Simulation summary

Q: What does DFT-PBE give for ordered Ba₀.₅Ca₀.₅TaO₃ (Fm3̄m, cubic)?
A: The mean density of states in a window of roughly ±0.4 eV centred on E<sub>F</sub> is 0.231 states/eV per atom.

Task: estimate the HSEsol result for AlGa<sub>2</sub>InO<sub>6</sub> (R3).
Answer: calculated max. energy gap near E<sub>F</sub> 4.623 eV and calculated gap between the highest occupied and lowest unoccupied levels 4.623 eV